First-principles data

| formula | symmetry | system | theory | remark | result | experiment |
|---|---|---|---|---|---|---|
| Sr-Cu-Sn compound SrCu4Sn2 | I4/mcm, no. 140 | (101) slab, 11.2 Å thick | GGA-PBEsol | - | γ_surf 1.03 J m⁻² | - |
| scandium copper sulfide Sc2CuS | - | (110) film, thickness: approx. 10 Å, indexing: ordered cell, substitution: Lu for outermost Sc | BEEF-vdW | - | DOS near EF (about ±0.2 eV) 0.749 states/eV per atom | - |
| Zr5Ru | C2/m | Ti substituting for Zr (13-fold site), 1 in 30 | r2SCAN+SOC | - | DOS near EF (about ±0.4 eV) 1.091 states/eV per atom | - |
| PtGe2 | Pnnm | (110) surface, 8.5 Å film | r²SCAN | - | DOS near EF (about ±0.4 eV) 0.336 states/eV per atom | - |
| Ba2 H3 I1 | P-3m1, no. 164 | neutral F(i) defect, supercell size: 24 atoms, reference: pure elements | HSE06 | - | formation energy E_f -2.71 eV | - |
| Sc-Pt-Cu-Ga compound Sc4PtCu2Ga | R-3m, no. 166 | W(Sc) defect (14-fold site), 1 out of 16 | r²SCAN | - | DOS near EF (about ±0.4 eV) 0.625 states/eV per atom | - |
| Y-Ir-Ga compound Y5Ir2Ga | Fmmm, no. 69 | Zn(Ga) defect, 1 out of 4 | r²SCAN | - | length of lattice vector a 10.87 Å; unit-cell parameter b 10.87 Å; c-axis lattice parameter 13.34 Å; mean dopant–neighbour distance over the 10 closest atoms 3.284 Å; relative change in volume per atom 0.183 % | - |
| Au-Bi compound AuBi | - | (110) film, thickness of about 10 Å, with substitution of the outermost Au by Ag | HISS+SOC | - | computed band gap Eg 0.00 eV | - |
| Nb5Mo | Cmmm | - | GGA-PBEsol | - | volume per atom 17.0 Å³/atom | - |
| rock-salt SrS | Fm-3m | - | HSE06 | - | K0 52 GPa | bulk modulus 58 GPa |
| scandium silicide Sc3Si5 | P31m, no. 157 | neutral V(Si) defect (6-fold site), Sc-rich case, periodic cell with 24 atoms | AM05 | doubtful: it includes the strain energy of another functional's geometry | formation energy E_f -0.01 eV | - |
| Mn-Fe-Co-Ni compound Mn2FeCo2Ni7 | P4mm, no. 99 | Cu(Mn) defect (next to 12 Ni), 1 out of 8 | GGA-PBEsol | - | length of lattice vector a 3.491 Å; c-axis lattice parameter 10.48 Å; mean dopant–neighbour distance over the 12 closest atoms 2.475 Å; relative change in volume per atom -0.212 % | - |
| As2 Na1 O7 Sc1 | C2, no. 5 | - | DD-RSH-CAM | - | computed largest Eg near the Fermi energy 8.262 eV; computed electronic gap between occupied and empty levels 8.262 eV | - |
| hafnium gallium nitride Hf5Ga2N3 | R-3m, no. 166 | neutral V(Ga) defect, periodic cell with 40 atoms | r²SCAN | - | DOS near EF (about ±0.4 eV) 0.381 states/eV per atom | - |
| hafnium aluminum carbide Hf4AlC3 | P63/mmc, no. 194 | N(C) defect (site 1 of 2), with 4.17% nitrogen | r2SCAN-L | - | DOS near EF (about ±0.4 eV) 0.223 states/eV per atom | - |
| Au-Ag compound Au7Ag6 | R-3m, no. 166 | Cd(Ag) defect (16-fold site), 1 out of 24 | r²SCAN | - | DOS near EF (about ±0.4 eV) 0.249 states/eV per atom | - |
| ScGaAl2O6 | P-3m1 | Cl substituting for O (next to 1 Al and 3 Ga), 16.7% Cl | revTPSS | doubtful: the moment doesn't fit the electron count, so bands are partly filled on this k-mesh | net μ_spin per cell 0.531 μ_B; largest local magnetic moment (spin contribution) 0.226 μ_B | - |
| As1 Co1 O4 | Pnc2, no. 30 | Sn(As) defect, 1 out of 4 | GGA-PBEsol | - | net μ_spin per cell 1 μ_B; largest local magnetic moment (spin contribution) 0.296 μ_B | - |
| Zr-Mo-In compound Zr4MoIn3 | P4/mmm, no. 123 | - | r2SCAN+D3(BJ) | - | DOS near EF (about ±0.4 eV) 0.601 states/eV per atom | - |
| yttrium indium tin bromide YInSnBr6 | P312, no. 149 | (11-20) slab, 11.1 Å thick | r²SCAN | - | CBM depth below vacuum 3.12 eV | - |
| CaWO4 | I41/a | (101) surface, 4.7 Å film | HSE06 | - | IP 8.36 eV | - |
| Ru-Ir-Cu-Al compound Ru2Ir2CuAl3 | R-3m, no. 166 | - | r²SCAN | - | volume per atom 13.2 Å³/atom | - |
| Fe-Co-Al compound FeCo5Al6 | Cmmm, no. 65 | - | r²SCAN | - | length of lattice vector a 3.994 Å; unit-cell parameter b 11.98 Å; c-axis lattice parameter 5.652 Å | - |
| Al1 As1 In2 P2 | Cm, no. 8 | neutral In(Al) defect, periodic cell with 36 atoms | r2SCAN50+SOC | - | computed largest Eg near the Fermi energy 3.815 eV; computed electronic gap between occupied and empty levels 3.815 eV | - |
| As1 Au1 O4(100) surface | I-4, no. 82 | 12.1 Å thick | HSEsol+SOC | - | computed smallest direct gap 3.354 eV | - |
| Th-Zn compound ThZn4 | I4/mmm, no. 139 | (100) slab, 8.4 Å thick | optPBE-vdW | - | workfunction 4.08 eV | - |
| ordered Ge0.2Si0.8 | I41/a, no. 88 | - | r2SCAN+SOC | - | computed largest Eg near the Fermi energy 0.727 eV; computed electronic gap between occupied and empty levels 0.727 eV | Ge0.2Si0.8 (alloy, amorphous): optical gap 1.62 eV (film, hydrogenated (a-Si1-xGex:H), glow discharge) |
| Ag-Cu compound AgCu5 | Amm2, no. 38 | - | MACE-MPA-0 (machine-learned potential) | - | lowest optical phonon frequency at Γ (imaginary shown as negative) 69.15 1/cm | - |
| ordered Hf0.5Ti0.5TaGe | I4mm, no. 107 | Pb(Ta) defect, 1 out of 10 | PET-MAD-S 1.6 (machine-learned potential) | - | substitutional energy 2.66 eV | - |
| As4 S3 Sc8 | C2/m, no. 12 | - | MACE-MPA-0 (machine-learned potential) | - | formation energy per atom -1.48 eV per atom | - |
| N2 Te1 Zr2 | P63/mmc, no. 194 | - | r2SCAN+rVV10 | - | DOS near EF (about ±0.4 eV) 0.090 states/eV per atom | - |
| As2 Ca1 O8 V1(100) surface | C2/m, no. 12 | 8.0 Å thick | HSE06 | - | largest local magnetic moment (spin contribution) 0.317 μ_B | - |